AcN2 (space group C2/c) | r2SCAN meta-GGA (remark: metallic, and in good metals electrons carry most of the heat) | Pugh's ductility index (B/G) 2.38 | longitudinal wave velocity 4.27 km s⁻¹ | shear sound velocity 2.21 km s⁻¹ | mean sound velocity vm 2.48 km s⁻¹ | ΘD 292 K | glass limit of κ_lat 0.76 W m-1 K-1
Cs2Te3 (space group Cmc21) | r2SCAN+rVV10 | Pugh's ductility index (B/G) 1.72 | longitudinal wave velocity 2.24 km s⁻¹ | shear sound velocity 1.29 km s⁻¹ | mean sound velocity vm 1.43 km s⁻¹ | ΘD 120 K | glass limit of κ_lat 0.21 W m-1 K-1
Zr2FeS4 (space group Cm) | r2SCAN meta-GGA | Pugh's ductility index (B/G) 1.97 | longitudinal wave velocity 5.17 km s⁻¹ | shear sound velocity 2.85 km s⁻¹ | mean sound velocity vm 3.17 km s⁻¹ | ΘD 348 K | glass limit of κ_lat 0.82 W m-1 K-1
DyRh3C (space group Pm-3m) | r2SCAN meta-GGA (remark: metallic, and in good metals electrons carry most of the heat) | Pugh's ductility index (B/G) 2.60 | longitudinal wave velocity 5.39 km s⁻¹ | shear sound velocity 2.72 km s⁻¹ | mean sound velocity vm 3.05 km s⁻¹ | ΘD 374 K | glass limit of κ_lat 1.0 W m-1 K-1